First-principles data

HSE06+D3(BJ) predicts that As2S7 (P-1) has a calculated electronic band gap of 2.01 eV.

HSE06+D3(BJ) predicts that C14H22CuN4 (P-1) (at a pressure of 0.5 GPa) (remark: doubtful: the cell isn't fully relaxed) has a calculated electronic band gap of 3.23 eV.

HSE06 hybrid DFT gives Zr3SSe2Te3 (P3m1) (remark: doubtful) a calculated electronic band gap of 0.27 eV.

r2SCAN+rVV10 gives ZnGeTe (P3m1) a calculated electronic band gap of 0.00 eV.

DFT (PBEsol) predicts that NbTa2ZrHfC5 (Imm2) (+3% (001) biaxial strain) has a calculated electronic band gap of 0.00 eV.

HSE06+D3(BJ) predicts that ordered ZrS0.5Se1.5 (P-1) (lattice fixed to that of Sn2SSe3) has a calculated electronic band gap of 1.14 eV.

r2SCAN+rVV10 predicts that Ga3PBi2 (P4/mmm) (lattice fixed to that of In3PBi2) has a calculated electronic band gap of 0.00 eV.

r2SCAN meta-GGA predicts that Fe5Mn2Ti (I4/mmm) (at a pressure of 2.5 GPa) (remark: doubtful: it relaxed to a cell whose proportions differ from the given one's by over 8%) has a calculated electronic band gap of 0.00 eV.